First-principles data

GeBiTe$_{3}$ [P2$_{1}$/m] / r2SCAN+rVV10 / density of states within about 0.4 eV of the Fermi level 0.479 states/eV per atom